{"compound": "TiRu₃Al₂", "space_group": "Cmmm", "method": "optB88-vdW", "remark": "doubtful: it includes the strain energy of another functional's geometry", "formation energy [eV per atom]": -0.73}